DFT results

MACE-MPA-0 (machine-learned potential) predicts that Ge5Si11 in Pm (-0.5% biaxial strain in the (001) plane) has a volume of 21 A^3/atom.

MACE-MPA-0 (machine-learned potential) predicts that FeCo2Ni in P3m1 (remark: without LO-TO splitting) has an ω_max(Γ) of 243 cm^-1.